First-principles data

r²SCAN+rVV10 gives Cl adatom on a freestanding 2H-WSe2 monolayer (remark: not checked against measurements) an E_f(q = 0), Cl2 gas reference of 0.33 eV.
hybrid DFT (HSE06) predicts that substitutional Y on the S site in freestanding 2H-WS2 monolayer (remark: a lower bound, as the guest's own compounds aren't counted; not checked against measurements) has a formation energy of the neutral defect (W-rich, Y from hcp Y) of 0.59 eV and a formation energy of the neutral defect (S-rich, Y from hcp Y) of 1.96 eV.
hybrid DFT (HSE06) predicts that substitutional Na on the Mo site in freestanding 2H-MoS2 monolayer (remark: a lower bound, as the guest's own compounds aren't counted; not checked against measurements) has a neutral dopant formation energy in Mo-rich conditions with bcc Na as the dopant reference of 6.41 eV and a neutral dopant formation energy in S-rich conditions with bcc Na as the dopant reference of 3.48 eV.